First-principles data

crystal  symmetry  functional  Cs$_{2}$LaBiSe$_{4}$–K$_{2}$LaBiSe$_{4}$ mixing energy (P2/m endmembers as reference) [meV/atom]
CsKLaBiSe$_{4}$  P2/m  WC  19.06